First-principles data

Crystal & Space group & Case & Method & Result \\
\hline
PbMnSc & P6$_3$/mmc & - & PBEsol & electronic density of states near the Fermi level (within about 0.4 eV) 0.876 states/eV per atom; spin polarisation of the electronic states near the Fermi level -48.10 %; Hill shear modulus 43.05 GPa; Young's modulus (Voigt–Reuss–Hill average) 110.0 GPa; c$_{11}$ 158.2 GPa; c$_{12}$ 92.39 GPa \\
MgAl2B6 & R-3m & - & LDA & electronic density of states near the Fermi level (within about 0.4 eV) 0.101 states/eV per atom; Hill shear modulus 139.4 GPa; Young's modulus (Voigt–Reuss–Hill average) 336.6 GPa; maximum phonon frequency at Γ (simulation cell) 968.9 cm-1; alloy formation enthalpy from the P6/mmm parent compounds AlB$_2$ and MgB$_2$ -38.24 meV per atom; polycrystalline Poisson's ratio ν (Hill average) 0.207 \\
Ge$_5$C & P2$_1$ & +3% uniaxial strain along [010] & AM05 & electronic density of states near the Fermi level (within about 0.4 eV) 0.227 states/eV per atom \\
AlGa$_5$Sb$_4$As$_2$ & P3m1 & - & HSE12+SOC & electronic density of states near the Fermi level (within about 0.4 eV) 0.019 states/eV per atom \\
YZr4O9 & P1 & - & r2SCAN & electronic density of states near the Fermi level (within about 0.4 eV) 0.298 states/eV per atom \\
YAg2Si2 & Fmmm & - & r2SCAN & electronic density of states near the Fermi level (within about 0.4 eV) 0.207 states/eV per atom \\
Ru$_3$V$_5$ & Cmmm & - & HSE06 & electronic density of states near the Fermi level (within about 0.4 eV) 0.584 states/eV per atom \\
Mo$_2$ReNbSe$_8$ & Pmm2 & +3% biaxial strain in the (010) plane, other dimensions held & rVV10 & electronic density of states near the Fermi level (within about 0.4 eV) 0.476 states/eV per atom; strain energy E$_s$ 20.34 meV per atom; half-trace of the in-plane stress tensor (compression negative) 4.870 GPa \\
PdCuZr$_4$As$_6$ & I$\bar{4}$2m & - & HSE06 & electronic density of states near the Fermi level (within about 0.4 eV) 0.306 states/eV per atom \\
In4Pb & C2/m & - & SG4 & electronic density of states near the Fermi level (within about 0.4 eV) 0.454 states/eV per atom \\
ZnAgAuZr & Imm2 & - & optPBE-vdW & electronic density of states near the Fermi level (within about 0.4 eV) 0.440 states/eV per atom \\
Ga$_2$B$_2$N$_2$SbAs & Cm & - & r2SCAN & electronic density of states near the Fermi level (within about 0.4 eV) 0.068 states/eV per atom; maximum phonon frequency at Γ (simulation cell) 834.9 cm-1; alloy formation enthalpy from the P3m1 parent compounds GaBNSb and GaBNAs 22.77 meV per atom \\